Simulation summary

According to BEEF-vdW on rev-vdW-DF2 geometries, an ordered monolayer of the phosphonic acid C11H23O3P (R-PO(OH)2 → RPO3H* + H*, R = undec-10-enyl, H* on a surface anion) on clean AlN(10-10) surface (3.24 molecules per nm², 1 per cell) (remark: not checked against measurements; protons moved, so the layer isn't quite the equation's product) has a SAM formation energy per molecule vs the unfunctionalized surface and gas-phase precursor (negative if exothermic) of -6.90 eV.

According to LC-ωPBE-D3(BJ)/SMD//B3LYP-D4, the aqueous cleavage of the Si-Si bond of SiF2-Si on an edge of a ten-atom cage cut from silicon and capped with H, as on a (100) face (a cluster model of silicon) by acid hydrolysis with H3O⁺ (3 further explicit waters, etchant at 1 mol/L, associative path) (remark: this method missed its lab check; the change with temperature is unreliable; rough, as its top isn't a saddle; probably too high, as the hydronium must stay beside the bond) has a log10 of the Eyring rate constant per bond (s⁻¹) at 80 °C and 1 M etchant of -11.8 and a log10 of the Eyring rate constant per bond (s⁻¹) at 160 °C and 1 M etchant of -9.3.

According to r2SCAN, a Zn atom (bonded to 4 O; 3.76 Å from the defect) at an O vacancy with one H 2.5 Å away (charge -1; as H on metal; the missing O was bonded to 4 In; the metals nearest to the vacant site are In at 1.6 Å, In at 1.9 Å, In at 2.4 Å, In at 2.6 Å and Zn at 3.6 Å) in amorphous In-Zn-O with In:Zn = 2:1 (remark: such values missed their lab check; a learned potential made the glass; it may ionize in a larger cell; metals trap two of the electrons, and in HSE06 such forms are almost never as stable as charge +1) has a ⁶⁷Zn NMR quadrupolar coupling parameter C_Q of 24.5 MHz and a quadrupole asymmetry parameter η of 0.15.

According to ωB97M-V/SMD//B3LYP-D4, the second transition state in the aqueous cleavage of the Ge-Ge bond of Ge(GeH3)(OH)2-GeH3 (a cluster model of germanium) by water (2 further explicit waters, in pure water, direct path with no adduct; at this point: H transfer) has a partial charge on the central Ge from IAO population analysis of 1.35 e and a charge of the departing Ge atom in the intrinsic atomic orbital basis of -0.22 e.

At the TASK level, a near-interface Ga vacancy, HfO2 on (0001) GaN (3.5 Å into the GaN from interface 1, the Ga face, (0001), of GaN against HfO2, at a site bonded to 4 N) (remark: one site in one model; one charge is only metastable; the defect moves or rebonds away from this site; includes a wider rearrangement of the stack; not converged with the cell's size; an unsure charge correction; the same calculation in HSE06 missed its lab check) shows an E_t − E_v (+4/+3), GaN of -0.19 eV.

According to PBE0-D3(BJ)/SMD//B3LYP-D4, the aqueous cleavage of the Ge-Si bond of Ge(SiH3)3-SiH3 (a cluster model of SiGe) by NH2O⁻ (3 further explicit waters, etchant at 1 mol/L, direct path with no adduct) (remark: this method missed its lab check; no saddle was found, so a constrained structure stands in for it) has a Gibbs free energy of the first transition state (Ge-O bond formation and Ge-Si bond cleavage) relative to the separated reactants at 25 °C of 152.2 kJ/mol.

At the r2SCAN-D4/SMD//B3LYP-D4 level, aqueous Ge-Si scission with NH2O⁻ as the etching species (Ge(SiH3)2(OH)-SiH3 cluster for SiGe) (3 further explicit waters, etchant at 1 mol/L, associative path) (remark: this method missed its lab check) shows a Gibbs free energy of association of the separated reactants into the reactant complex at 25 °C of -4.2 kJ/mol, a Gibbs energy of activation for TS1 measured from the separated reactants (Ge-O formation and H transfer, 25 °C) of 14.2 kJ/mol, a G_rel of the 1st intermediate (adduct, T = 25 °C, referenced to separated reactants) of 10.1 kJ/mol, a ΔG of the second intermediate vs. separated reactants (bond broken, new group bound to the center, 25 °C) of 77.8 kJ/mol, a ΔG(separated reactants → H-transfer TS3) at 25 °C of 74.8 kJ/mol and a G_rel of the product complex (25 °C, reference: infinitely separated reactants) of -0.6 kJ/mol.

At the r2SCAN+rVV10 level, an antiparallel bilayer of GaSe-type InS on ZrSe2 sliding from AbC AccA to AbC BaaB stacking (sites lettered from the bottom, anions in capitals, strained to a common lattice) (remark: not checked against measurements) shows a ΔE_slide out of AbC AccA stacking of 21.70 meV per unit cell, an energy barrier per interface area for sliding out of AbC AccA stacking of 1.713 meV/Å², a sliding energy barrier per cell from AbC BaaB stacking of 9.21 meV per unit cell and a max. interlayer shear stress leaving AbC AccA stacking of 344 MPa.

At the LDA on r2SCAN+rVV10 geometries level, a shorted capacitor of polar (Pca21) ZrO2 (001) between Ti-ended TiN(111) electrodes (8 cation planes thick, rock-salt TiN strained to fit the film, abrupt single-domain model, polarization counted from cubic fluorite, with 1/2 O removed and 1/2 N added for each outermost cation at its top interface, polarized away from the top interface) (remark: not checked against measurements; a band edge is near the Fermi level in r2SCAN+rVV10, so carriers may spill into the film; electrons in the film probably pin an interface's barrier; a band edge is near the Fermi level in r2SCAN+rVV10, so carriers may spill into the film in the reference capacitor; electrons in the film probably pin an interface's barrier in the reference capacitor) shows an electron barrier shift ΔΦ_e at the upper interface (nonstoichiometric minus stoichiometric) of 0.11 eV.

According to PBEsol on HSE06 geometries, the S_As-v_Ga complex in gallium arsenide (charge 0, spin 1, about Cs symmetry) (remark: the ground state is unsure) has an integrated spin density summed over all As sites of 1.63 electrons, an integrated spin density summed over all Ga sites of 0.36 electrons and an integrated spin density summed over all S sites of 0.01 electrons.

At the HSE06 level, DB_Ge (Ge2O back-bond configuration) with added Cl near the Al2O3/Ge(001) interface (0.2 Å into the Ge from interface 2, the lower (001) face of Ge against Al2O3) (remark: one site in one model; one charge is only metastable; a lower structure may be missing; this method missed its lab check) shows an ε(0/-1) − E_VBM, Ge of 0.90 eV and an ε(0/-2) − E_VBM, Ge of 0.77 eV.

At the r2SCAN level, the C_O-Li_i complex in quartz (silica) (space group P3221) (net spin 1 μB at charge +2 and 2 μB at charge +1, in a metastable form at charge +1) (remark: one charge is never the lowest (negative U); the pair isn't bound at some charges; such energies were too low in their lab check) shows a vertical defect-to-conduction-band transition energy, initial charge +1 of 5.59 eV and a vertical PL energy, valence band hole captured by the defect at q = +1 of 1.02 eV.

According to HSE06, a Mg substitutional on Si neighboring a vanadium substitutional on Si in 4H-silicon carbide (4H polytype, charge -2, spin 1/2, on the quasi-cubic site of Si and the quasi-cubic site of Si, about C1 symmetry, nucleus: Mg with 4 C at 2.08 to 2.11 Å, part of the defect, 3.04 Å from the atom with the most spin) (remark: the isotropic part lacks core polarization) has an isotropic HFCC of magnesium-25 of 0.98 MHz and a ²⁵Mg axial hyperfine parameter b (A∥ = a + 2b) of 0.26 MHz.

At the r2SCAN molecular dynamics level, one impact of a neutral 35 eV Ar atom on initially bare Si(100), with buckled dimers (p(2×2)), after adding 13.5 F per nm² (incident along the normal, on a line that passes 0.72 Å from F 1.0 Å above the top and 1.81 Å from Si 0.2 Å below the top, slab at 0 K, depths below the host's highest atom, negative above it) (remark: one trajectory, not a mean) shows an E_k(slab) after 32.2 fs of 16.01 eV, an E_k(slab) after 42.5 fs of 15.07 eV, an E_k(slab) after 77.8 fs of 13.44 eV, an E_k(slab) after 129.4 fs of 8.91 eV, an E_k(slab) after 198.4 fs of 11.46 eV and an E_k(slab) after 258.4 fs of 11.61 eV.

At the HSE06 on r2SCAN geometries level, an O atom (bonded to 1 In and 2 Ga; 3.30 Å from the defect) at an O vacancy with one H 2.5 Å away (charge -1; as H on metal; the missing O was bonded to 3 In; the metals nearest to the vacant site are In at 1.6 Å, In at 1.9 Å, In at 2.2 Å, Ga at 3.2 Å and In at 3.5 Å) in amorphous In-Ga-O with In:Ga = 1:1 (remark: such values missed their lab check; a learned potential made the glass; metals trap two of the electrons, and in HSE06 such forms are almost never as stable as charge +1) shows a C_Q (e²qQ/h) of ¹⁷O of 6.38 MHz.

According to r2SCAN, the C_O-Si_Hf complex in hafnium oxide (space group Pca21) (charge +2, at a 4-fold site of O, C1 symmetry, atom: the defect's Si, with 3 O and 1 C as neighbours) (remark: the structure may be metastable in r2SCAN) has an Einstein frequency along the stiffest axis (all other atoms fixed) of 659 cm-1, a single-atom vibrational frequency along the axis of intermediate stiffness with all other atoms frozen of 572 cm-1 and an Einstein wavenumber along the softest principal axis (all other atoms fixed) of 516 cm-1.

According to r2SCAN + harmonic transition-state theory, N hopping between interstitial positions in titanium (space group P63/mmc) (in the fastest direction, within the (001) plane, under 1 bar each of NH3 and H2, as if the solution stayed dilute and no compound formed) (remark: this method missed its lab check on diffusivities; beyond the dilute limit, so only a formal value) has a log₁₀ of the permeability Φ (atoms m⁻¹ s⁻¹) at 100 °C of 39.0, a log₁₀ of the permeability Φ (atoms m⁻¹ s⁻¹) at 400 °C of 32.5 and a log₁₀ of the permeability Φ (atoms m⁻¹ s⁻¹) at 800 °C of 29.7.

According to transition-state theory with Eckart tunneling on ωB97M-V//ωB97X-D3(BJ), the gas-phase conversion of Hf(CH3O)4 to Hf(NH2NH)(CH3O)3 via protonolysis by N2H4 with release of CH3OH (remark: this method missed its lab check on rates) has a base-10 logarithm of the high-pressure-limit probability of reaction per collision at 100 °C of -6.1, a base-10 logarithm of the high-pressure-limit probability of reaction per collision at 200 °C of -5.8, a base-10 logarithm of the high-pressure-limit probability of reaction per collision at 300 °C of -5.5 and a base-10 logarithm of the high-pressure-limit probability of reaction per collision at 400 °C of -5.3.

According to PBE0-D3(BJ) on r2SCAN+rVV10 geometries, the reaction C=C + HCl → C(Cl)-CH of one molecule with one C=C bond in hydrogenated amorphous carbon (a-C:H) with 36% H (modelled as C96H54) (at one 1.32 Å bond picked as typical, with the attacked C bonded to 3 C, and the double bond's other C to 1 H and 2 C at angles of 117° and 122° to the bond) (remark: the glass is a bond-switching model) has a calculated electronic gap of the cell at k = 0 before the gas molecule enters of 3.67 eV, a calculated Γ-point band gap of the supercell in the pre-reaction complex of 3.87 eV, a calculated band gap E_g at Γ for the transition structure of 3.63 eV and a calculated cell bandgap at the Γ point after the reaction of 3.74 eV.

According to PBEsol on rescaled r2SCAN geometries, the C-O interstitial pair in molybdenum (space group Im-3m) (108-site supercell) (remark: not checked against measurements; the interaction reaches far, so further shells and periodic images may matter; only an order of magnitude, with no vibrational entropy) has a log₁₀ K_pair at 100 °C (dilute-limit equilibrium ratio of pair concentration to the product of isolated-solute concentrations, all per host atom) of 7.1 and a log₁₀ K_pair at 400 °C (dilute-limit equilibrium ratio of pair concentration to the product of isolated-solute concentrations, all per host atom) of 4.3.

According to transition-state theory with Eckart tunneling on ωB97M-V//ωB97X-D3(BJ), the formation of RuH(dmbd)(PH2)(CO)2 by gas-phase oxidative addition of PH3 to Ru(dmbd)(CO)2 (dmbd: 2,3-dimethylbutadiene) (remark: this method missed its lab check on rates; a lower saddle may exist; overstated, as the saddle lies below the reactants; may be far slower at low pressure; the pair may be trapped as a complex) has a base-10 logarithm of the high-pressure-limit probability of reaction per collision at 100 °C of -0.1, a base-10 logarithm of the high-pressure-limit probability of reaction per collision at 200 °C of -0.5, a base-10 logarithm of the high-pressure-limit probability of reaction per collision at 300 °C of -1.2 and a base-10 logarithm of the high-pressure-limit probability of reaction per collision at 400 °C of -1.7.

At the optB88-vdW//rev-vdW-DF2 level, Co2Si(s) growth from Co2(CO)8 and SiH2Cl2 vapors with 8 CO and 2 HCl as gaseous by-products per formula unit (remark: this method missed its lab check, putting depositions too far uphill) shows an electronic energy change of the reaction, ΔE of 6.60 eV, a reaction Gibbs energy at 200 °C with all gaseous species at partial pressures of 1 bar of 0.73 eV, a reaction Gibbs energy at 300 °C with all gaseous species at partial pressures of 1 bar of -0.39 eV and a reaction Gibbs energy at 400 °C with all gaseous species at partial pressures of 1 bar of -1.50 eV.

According to r2SCAN molecular dynamics, one impact of a neutral 15 eV Ar atom on bare TiN(100) (incident along the normal, aimed at a point 0.1 Å from the highest Ti atom, on a line that passes 0.10 Å from Ti 0.2 Å below the top and 0.10 Å from N 2.2 Å below the top, slab at 0 K) (remark: one trajectory, not a mean) has a kinetic energy of all atoms neither sputtered nor reflected at the end of the run (214 fs) of 4.88 eV, a ΔPE at the last time step (214 fs) of 4.82 eV and a final energy loss to the surrounding solid through damping after 214 fs of 2.81 eV.

At the HSE06 on r2SCAN+rVV10 geometries level, planar-constrained hexagonal h-AlN with 4.17% of the cations replaced by Be and 4.17% by Si (stress-free, one quasi-random Al44Be2Si2N48 cell) (remark: not checked against measurements) shows a total energy relative to the wurtzite structure of 237.7 meV per formula unit.